Computed values

According to r2SCAN+rVV10, the reaction GaH(g) + NH2* → NH(GaH2)* (insertion in a surface bond) at a surface In atom on InN(0001) surface with spectator H adatoms away from the reaction site (H on three top atoms in four, a neighbouring In bears H, 1.30 nm² cell) (remark: the surface rearranged as it relaxed) has a length of the new Ga-N bond in the product of 1.83 Å and a length of the new Ga-H bond in the product of 1.81 Å.
According to ωB97M-V//r2SCAN+rVV10, OH on α-cristobalite SiO2(101) with 4.9 Si-CH3/nm² (coverage 0.61 per nm², intact) (remark: not checked against measurements; at best metastable, as a reacted form is lower in r2SCAN+rVV10) has an adsorption energy (negative if bound) of -0.34 eV.
At the optB88-vdW//r2SCAN+rVV10 level, the reaction O-H* + Hf(NMe2)4 → O-Hf(NMe2)3* + HNMe2 (Hf(NMe2)4 = tetrakis(dimethylamido)hafnium) at a full inhibitor layer of pyrrole (bound by pyrrole + OH* → C4H4N* + H2O; 3.3 per nm²) on non-crystalline HfO2 with 6.7 surface OH groups per square nanometer (1.19 nm² cell) (remark: not checked against measurements; an unconfirmed saddle; one patch of a glass that a learned potential made) shows a transition-state energy (relative to the separated reactants) of -0.40 eV, an activation barrier (from the adsorbed state) of 0.85 eV and a shift of the transition-state energy by the inhibitor (inhibited less uninhibited surface, each at its best site) of 1.62 eV.
At the optB86b-vdW on r2SCAN geometries level, germanium on the nickel site in nickel monosilicide (space group No. 62) (remark: not checked against measurements) shows a solution energy (against bulk Ge and bulk Ni) of 3.41 eV.
At the ωB97X-D3(BJ) level, gaseous WBr5⁺ (singlet, cation of: tungsten pentabromide) shows a zero-point energy of 0.131 eV, a lowest harmonic wavenumber of 25 cm-1 and a highest harmonic wavenumber of 317 cm-1.
According to r2SCAN+rVV10//rev-vdW-DF2, ZnBr* dissociation to Zn* and Br* on the Mo(110) surface (remark: the same calculation in rev-vdW-DF2 missed its lab check) has an activation barrier from the adsorbed reactant of 0.09 eV.
At the harmonic transition-state theory on rev-vdW-DF2 level, the decomposition step of surface-bound cyclic CH(CH2CH3)CH2CH2CH2CH2 to cyclic C(CH2CH3)CH2CH2CH2CH2 plus adsorbed H on Ir(211) (remark: this method missed its lab check on barriers) shows a log10 of the forward rate constant in s⁻¹ (200 °C) of 8.7, a log10 of the forward rate constant in s⁻¹ (300 °C) of 9.4, a log10 of the forward rate constant in s⁻¹ (400 °C) of 9.8, a log10 of the backward rate constant in s⁻¹ (300 °C, per site at unit coverages) of 3.9 and a log10 of the reaction probability per collision from the gas (300 °C) of 0.0.
According to LAK ΔSCF on r2SCAN geometries, an O atom (of a hydroxyl; neighbours Zn at 2.09 Å (which has 4 O), In at 2.28 Å (6 O), In at 2.52 Å (6 O); H at 0.977 Å; 0.98 Å from the defect) at interstitial H (charge +1; as a hydroxyl; nearest metals Zn at 2.4 Å, Zn at 2.6 Å, In at 2.7 Å, Ga at 3.0 Å and In at 3.0 Å) in amorphous InGaZnO4 (cooled at 270 K/ps) (remark: a learned potential made the glass; includes a lasting rearrangement of the glass; without the cell's charged background, about 0.2 eV higher per unit of positive charge) has a core-level O 1s binding-energy shift (relative to its element's mean in the defect-free film) of 0.97 eV.
According to r2SCAN+rVV10, an isolated slab of 8 cation layers cleaved from bulk α-Al2O3 (corundum, R-3c) along the (01-12) plane (indexed on a 4.8 × 4.8 × 13.0 Å cell, with 2 HF taken up on each face per 24 Å² cell) (remark: not checked against measurements; sensitive to the arrangement of H; the k-mesh can miss a band edge) has an ionisation energy (mean of both faces) of 9.75 eV, an electron affinity (mean of both faces) of 2.59 eV and a theoretical band gap (counting any surface states) of 7.16 eV.
At the r2SCAN-D4//PBE0-D3(BJ) level, the gas-phase reaction Hf(iBu)Cl3 → HfHCl3 + Me2C=CH2 (remark: not checked against measurements) shows a reaction enthalpy at 298 K of 124.4 kJ/mol.
According to PBEsol, rutile TiO2 with 1 Mg for Ti and 1 O vacancy in 8 formula units (lowest arrangement found, (110) film at -2% biaxial strain, space group Cm, the ideal rutile cell's axes a ≤ b) (remark: not checked against measurements; for one orientation of the dopants; the cell is polar, so this may be a frozen ferroelectric's response; undoped rutile TiO2 comes out much too soft; includes local shifts around the defects) has an ionic polarization from formal charges of 16.2 μC/cm².
At the r2SCAN level, a Ga atom (bonded to 4 O; 3.15 Å from the defect) at interstitial H (charge -1; as H on metal; nearest metals In at 1.8 Å, Zn at 2.2 Å, Zn at 2.9 Å, Zn at 2.9 Å and Ga at 3.1 Å) in a-InGaZnO (In:Ga:Zn = 1:3:2) (remark: such values missed their lab check; a learned potential made the glass; usually not the lowest form at this charge; includes a lasting rearrangement of the glass) shows a quadrupole coupling C_Q of ⁷¹Ga of 17.3 MHz and a field-gradient asymmetry η of 0.37.
At the LDA on r2SCAN+rVV10 geometries level, t-ZrO2(100) (space group P42/nmc) between Si-terminated CoSi2(001) electrodes in short circuit (8 cation planes thick, clamped to the polar phase's lattice, pseudocubic indices, fourfold axis in the plane along the polar phase's long axis, fluorite-type CoSi2 strained to fit the film, abrupt single-domain model) (remark: the same calculation in HSE06 missed its lab check; the film's middle turned polar) shows an electron barrier (mean of both interfaces) of 1.21 eV and a hole barrier (mean of both interfaces) of 2.56 eV.
At the CCSD(T)//ωB97X-D3(BJ) level, the SiCl + F channel of gas-phase SiFCl dissociation (remark: not checked against measurements) shows a bond dissociation energy at 0 K of 6.34 eV.
At the transition-state theory on optB88-vdW//r2SCAN+rVV10 level, the reaction [C4H12NSi]* + Mo(NMe2)4 → NMe2* + [C4H12NSi]Mo(NMe2)3* (Mo(NMe2)4 = tetrakis(dimethylamido)molybdenum) at a full inhibitor layer of bis(dimethylamino)dimethylsilane (bound by SiMe2(NMe2)2 → SiC4H12N* + C2H6N*; 1.3 per nm²) on W (110), bare (1.48 nm² cell, gas at 10 Pa) (remark: not checked against measurements; from a constrained structure, not a true saddle; the final products' energy is unknown; with estimated vibrations) shows a log10 of the net rate per site in s⁻¹, ignoring competing reactions (150 °C) of -42.5, a log10 of the net rate per site in s⁻¹, ignoring competing reactions (250 °C) of -35.6 and a log10 of the net rate per site in s⁻¹, ignoring competing reactions (350 °C) of -30.8.
At the r2SCAN level, a-In-Ga-Zn-O (In:Ga:Zn = 5:1:3) containing an O_i defect (at a site where it rests at charge 0 as a peroxide ion, with O bonded to In at 2.15 Å, In at 2.15 Å, Ga at 2.33 Å, and O bonded to Ga at 1.91 Å, In at 2.51 Å) (remark: a learned potential made the glass; not checked against measurements, and a related check on crystals missed; a single hole may be bound too weakly; one site in one model) shows a transition level below conduction band (0/-1) of 0.43 eV, a transition level below conduction band (-1/-2) of 0.74 eV, a transition level above valence band (0/-1) of 0.75 eV and a transition level above valence band (-1/-2) of 0.45 eV.